At the DFT-PBEsol level, Hf2CoRh in P4/mmm, #123 shows a cell volume per atom of 16 A^3/atom.

According to DFT-r2SCAN, LiAgPb2S3 in Cm, #8 has an enthalpy of formation of -0.7 eV per atom.

According to DFT-r2SCAN, Au3Ag4Cu2In3 in P3m1, #156 has a density of 11.53 g cm⁻³, a mean distance to the closest neighbouring atom of 2.797 Å, a lattice parameter a of 3.050 Å, a lattice constant c of 26.71 Å and an average of the 12 shortest interatomic distances from the In site of 2.965 Å.

According to PBEsol+DMFT, CoPtPdNi5 in P4/mmm, #123 has a maximum dynamically screened moment of a d shell in the paramagnetic state of 1.561 Bohr magnetons and a maximum equal-time d-shell moment of 1.856 Bohr magnetons.